First-principles data

At the DFT-PBEsol level, the tetragonal intermetallic MgAg3 (100) surface [I4/mmm, tetragonal] (8.1 Å film) shows a surface energy of 1.11 J/m2.